{"formula": "zinc blende GaAs", "sg": "F-43m", "case": "nearest-neighbor Va_As–C_As pair, in its lowest form at each charge", "xc": "DD-r2SCAN", "Ω_rel at q = 0 [Å^3]": -34.7, "lowest (most negative or least positive) strain derivative of the formation energy among defect orientations, (001) biaxial tension, q = 0 [meV/%]": 126, "largest (most positive or least negative) strain derivative of the formation energy among defect orientations, (001) biaxial tension, q = 0 [meV/%]": 254, "strain derivative of the defect formation energy for uniaxial stress along [110] (tensile strain positive), charge state 0, minimum over defect orientations [meV/%]": 41, "strain derivative of the defect formation energy for uniaxial stress along [110] (tensile strain positive), charge state 0, maximum over defect orientations [meV/%]": 185}
{"formula": "CH2C(CH2)NH adsorbed on the (111) facet of CoSi2 with Si as the terminating layer", "xc": "rev-vdW-DF2", "shortest C–Si bond length between adsorbate and surface [Å]": 1.95, "shortest N–Si bond length between adsorbate and surface [Å]": 1.82, "shortest N–Co bond length between adsorbate and surface [Å]": 2.09, "max. C-H bond length (adsorbate) [Å]": 1.10, "maximum C-C bond length within the adsorbate [Å]": 1.48, "r(C–N) within the adsorbate [Å]": 1.45}
{"formula": "gas-phase reaction SnH3(NH2) → SnH2 + NH3", "xc": "transition-state theory on r2SCAN-D4//PBE0-D3(BJ)", "remark": "not checked against measurements", "log10 of the high-pressure-limit rate constant in s⁻¹ at 200 °C": -7.3, "log10 of the high-pressure-limit rate constant in s⁻¹ at 300 °C": -3.7, "log10 of the high-pressure-limit rate constant in s⁻¹ at 400 °C": -1.2}
{"formula": "gas-phase reaction Ru(cyclo[CHCHCHCHN])(EtCp) + Si(OH)4 → Ru(OSi(OH)3)(EtCp) + cyclo[CHCHCHCHNH]", "case": "second reactant: a molecular model of a silanol, in a model with no Si-H; surface modeled: silica", "xc": "transition-state theory with Eckart tunneling on PBE0-D3(BJ)//ωB97X-D3(BJ)", "remark": "not checked against measurements", "base-10 logarithm of the limiting high-pressure rate constant k∞ in cm³ molecule⁻¹ s⁻¹ at 100 °C": -27.7, "base-10 logarithm of the limiting high-pressure rate constant k∞ in cm³ molecule⁻¹ s⁻¹ at 200 °C": -25.0, "base-10 logarithm of the limiting high-pressure rate constant k∞ in cm³ molecule⁻¹ s⁻¹ at 300 °C": -23.4, "base-10 logarithm of the limiting high-pressure rate constant k∞ in cm³ molecule⁻¹ s⁻¹ at 400 °C": -22.2}
{"formula": "bixbyite In2O3", "sg": "Ia-3", "case": "N on O's site next to N on O's site, charge +1, spin 1/2, about C2 symmetry, nucleus: O with 4 In at 2.11 to 2.24 Å, 2.92 Å from the atom with the most spin, mean of 2 alike", "xc": "PBEsol on HSE06 geometries", "nuclear quadrupole coupling constant of ¹⁷O [MHz]": 0.98, "atomic spin population (Voronoi partitioning) [electrons]": 0.008}
{"formula": "indium gallium oxide (amorphous, 1 In per 1 Ga)", "case": "Ga atom (bonded to 4 O; 3.35 Å from the defect) at interstitial H (charge -1; as a hydroxyl; nearest metals Ga at 2.5 Å, In at 2.6 Å, Ga at 2.8 Å, In at 3.2 Å and In at 3.3 Å)", "xc": "r2SCAN", "remark": "such values missed their lab check; a learned potential made the glass; metals trap two of the electrons, and in HSE06 such forms are almost never as stable as charge +1", "⁷¹Ga quadrupole coupling C_Q (eQV_zz/h) [MHz]": -23.6, "asymmetry parameter η of the electric field gradient tensor": 0.69}
{"formula": "solid Ga2(OtBu)6", "case": "molecular crystal, space group P-1, 1 formula unit per primitive cell, hypothetical packing copied from the In analogue, an ordered model of a disordered crystal", "xc": "PBE0-D4//rev-vdW-DF2", "remark": "the same calculation in rev-vdW-DF2 missed its lab check on differences between like compounds; melting and decomposition are ignored; this method overstates metal-organics' vapor pressures, on average over tenfold", "common logarithm of the equilibrium vapor pressure in Pa at 25 °C": -2.0, "common logarithm of the equilibrium vapor pressure in Pa at 125 °C": 3.1, "common logarithm of the equilibrium vapor pressure in Pa at 175 °C": 4.8, "common logarithm of the equilibrium vapor pressure in Pa at 225 °C": 6.1, "sublimation temperature at 1 Torr vapor pressure [K]": 374}
{"formula": "amorphous-phase InGaZnO4", "case": "O atom (bonded to 3 In and 2 Ga; 3.79 Å from the defect) at an O vacancy (charge 0; the missing O was bonded to 2 In, 1 Ga and 1 Zn; nearest metals In at 2.1 Å, Zn at 2.2 Å, In at 2.3 Å, Ga at 2.4 Å and Zn at 3.3 Å)", "xc": "LAK on r2SCAN geometries", "remark": "such values missed their lab check; a learned potential made the glass", "¹⁷O NMR quadrupolar coupling parameter C_Q [MHz]": -2.99}